Calculated properties

WC predicts that trigonal Cs$_{2}$CoS$_{2}$F (No. 164) has a calculated lowest direct band-gap energy E$_{dir}$ of 0.912 eV.
DFT-LDA gives tetragonal Al$_{3}$P$_{2}$Sb (No. 119) ([001] axis strained uniaxially by +2%) a calculated lowest direct band-gap energy E$_{dir}$ of 1.115 eV.
r²SCAN predicts that monoclinic ordered Hg$_{0.5}$Cd$_{0.5}$S (No. 8) (using the HgZnS$_{2}$ cell parameters) (remark: doubtful: a control may not isolate what it is meant to, or may not be quite as described) has a calculated lowest direct band-gap energy E$_{dir}$ of 1.011 eV.
vdW-DF3-opt2 predicts that KBaHgSb (F-43m) has a calculated lowest direct band-gap energy E$_{dir}$ of 1.169 eV.